With PBEsol ΔSCF on r2SCAN+rVV10 geometries, we obtain for a surface Pd atom (bonded to 9 Pd, and to Co of the adsorbate; 0.1 Å above the adsorbate-free surface's top heavy atom; one of 2 alike) beside the adsorbed product of the step CoCp(CO)2 → Co(C5H5)(CO)* + CO* on clean Pd(111) (surface coverage 0.95 nm⁻²) (remark: its lab check passed, but had no case like this; may be in another magnetic state; the product may have lower forms) a Pd 3d5/2 binding energy (referenced to the Fermi level, calibrated to one measured line) of 335.14 eV and a Pd 3d5/2 binding energy shift relative to the substrate peak of 0.05 eV.